Crystal	Space group	System	Method	V/N [Å³/atom]
Mg3Sn4GeO8	Pm	at 3 GPa	SCAN+rVV10	15
rhombohedral In1 Pd1 Sn1	R3m, no. 160	-	DFT-r2SCAN	22